Within HISS, ordered In₀.₂₅Ga₀.₇₅As (Cm, no. 8) is found to have a calculated band gap of 1.17 eV. Experiment gives In0.25Ga0.75As (alloy, F-43m) a band gap of 1.18 eV (film, strained on GaAs, optical measurement).

nickel disilicide (Fm3̄m, no. 225) was studied in SG4, where its calculated band gap equals 0.00 eV.

HfMnPdRh (F4̄3m, no. 216) was studied in HSE06, where its calculated band gap equals 0.00 eV.

delafossite YCuO2 (R-3m) (+1% uniaxial strain along [11-20]) was studied in optB88-vdW, where its calculated band gap equals 2.76 eV. Experimentally, unstrained YCuO2 (phase not stated) has an optical gap of 3.5 eV.

Al₂BLaOs₂ (P4/mmm, no. 123) was studied in optB88-vdW, where its calculated band gap equals 0.00 eV.

Within HSE06, CuV₃ (Cmmm, no. 65) (on the lattice of V3Pd) is found to have a calculated band gap of 0.00 eV.

Within HSE06, SnTaV₂ (Cmcm, no. 63) (-0.75% biaxial strain in the (001) plane) is found to have a calculated band gap of 0.00 eV.

Within PBEsol, Fe₃Pd₂Pt (Cmmm, no. 65) is found to have a calculated band gap of 0.00 eV.

CuGaSiO4 (Imma) was studied in HSE06, where its calculated band gap equals 1.04 eV.

Within HSE06, HNaPb (P2₁/m, no. 11) is found to have a calculated band gap of 0.00 eV.

Al₄In₂S₃Se₃ (Cm, no. 8) was studied in DD-r2SCANH, where its calculated band gap equals 2.71 eV.

Na3LiTe2 (P-4m2) was studied in DD-PBE0, where its calculated band gap equals 3.50 eV.